Compound, Method, Strongest infrared line [cm-1], Strongest infrared line's intensity [km/mol], Total infrared intensity [km/mol], Highest polar longitudinal frequency [cm-1]
tribasic lead sulfate (Pb4O2(SO4)(OH)2), r2SCAN+rVV10 and r2SCAN, 1027, 1271, 9758, 3766